Computed values

Q: What does r²SCAN+U give for tetragonal chromium orthoniobate [P-421m]?
A: The formation energy per atom is -2.75 eV/atom.

Task: estimate the revTPSS result for rhombohedral Fe2Mn2CrVGe2 [R3m] (remark: the magnetic order is undecided).
Answer: largest atom-resolved magnetic moment 1.20 μB, μ0M 0.14 T, unsigned degree of spin polarisation at EF 88 % and lowest energy among non-FM spin configurations, referenced to FM -1 meV per magnetic atom